With DD-PBE0 on HSE06 geometries, we obtain for the Ge_{Al}–Ge_{Al} center in alpha-aluminum(III) oxide (R-3c, rhombohedral) (charge -1, spin 1/2, about C1 symmetry, nucleus: Ge with 6 O at 1.90 to 2.14 Å, part of the defect and with the most spin) (remark: this charge is never the stable one) a quadrupole coupling eQVzz/h of ⁷³Ge of 37.1 MHz and a net spin on the atom (in its Voronoi cell) of 0.408 electrons.
With r2SCAN meta-GGA, we obtain for one impact of a neutral 25 eV Xe atom on Cl:Si0.5Ge0.5(100)-2×1 with one terminal Cl on each of the two atoms of every dimer (polar angle 0°, aim 0.1 Å from highest Si, trajectory clearing Cl at 1.9 Å above the top by 0.64 Å and Si at the top by 0.10 Å, T_slab = 0 K, at F_max on the projectile) (remark: not checked against measurements; one trajectory, not a mean) a potential energy (relative to the slab at rest and the projectile far away) of 6.74 eV.
With r2SCAN meta-GGA, we obtain for a Zr atom (bonded to 4 O at 2.20 to 2.29 Å and 1 N at 2.27 Å; bonded to the added N; 2.4 Å into the orthorhombic Hf0.5Zr0.5O2 from the electrode's outer plane that the polarization points towards) at interstitial N (1.4 Å outside the electrode's outer plane that the polarization points towards) in a stack of orthorhombic Hf0.5Zr0.5O2 between TiN(111) electrodes (remark: one small model of the interface; the stack's own moments are left out) a Bader charge of Zr (ground state) of 1.62 e and a gain of electrons on the atom with a core hole (in the bands within about 1 eV of the Fermi level) of 0.57.
Calculations on Al(CH3CH(CH2)CH3)Cl adsorbed on Al/Ru-terminated RuAl(110) with rev-vdW-DF2 yield a shortest bond from adsorbate Al to surface Ru of 2.44 Å, a shortest bond from adsorbate Al to surface Al of 2.73 Å, a shortest bond from adsorbate Cl to surface Ru of 2.59 Å, a Al-C bond length within the adsorbate of 2.01 Å, a C-C bond length within the adsorbate of 1.53 Å and a C-H bond length within the adsorbate of 1.15 Å.
Calculations on Si2H6(ad) → 2 SiH3(ad) on Si-terminated Mo3Si(110), precovered with 7.4 Br per nm² (simulation cell of 1.35 nm² in the surface plane) with optB88-vdW//rev-vdW-DF2 (remark: the same calculation in rev-vdW-DF2 missed its lab check on clean surfaces' barriers; the saddle has no imaginary mode on a rigid slab; the layer rearranges into a higher form than its reference, and a lower one may exist; the saddle is mainly another motion than the bond's breaking) yield an activation barrier from the adsorbed reactant of 3.57 eV and an energy of the transition state relative to the gas-phase reactant of 3.16 eV.
With TASK, we obtain for an O vacancy near the interface of Al2O3 on Ge(001) (0.6 Å into the amorphous Al2O3 from interface 2, the lower (001) face of Ge against Al2O3, at a site bonded to 1 Al + 2 Ge) (remark: one site in one model; one charge is only metastable; includes a wider rearrangement of the stack; not converged with the cell's size; the same calculation in HSE06 missed its lab check) a transition level above valence band of Ge (0/-2) of 0.82 eV.
With r²SCAN + one-dimensional multiphonon theory with HSE06 coupling, we obtain for Ga on Si's site next to Ga on Si's site in diamond cubic Si (Fd-3m) (net spin 0 μB at charge 0 and 1 μB at charge -1) (remark: from an extrapolated curve; such values missed their lab check badly, and real capture can be far faster) a direct multiphonon capture cross-section at 300 K (electron capture at charge 0) of 1.6e-16 cm².
Calculations on an O atom (neighbours Ga at 1.82 Å (which has 4 O), Zn at 2.00 Å (4 O), In at 2.12 Å (6 O)) in amorphous multicomponent oxide with In, Ga and Zn cations in a mole ratio of 1:4:1 (quenched sample no. 6, free of defects, convolved with a 1 eV broadening function, energies calibrated on the observed peak of ZnO) with r²SCAN with a full core hole (remark: not checked against measurements; a learned potential made the glass) yield a peak cross-section of the O K-edge absorption (1st of 3 peaks) of 0.89 Mb, a peak cross-section of the O K-edge absorption (2nd of 3 peaks) of 0.90 Mb and a peak cross-section of the O K-edge absorption (3rd of 3 peaks) of 0.44 Mb.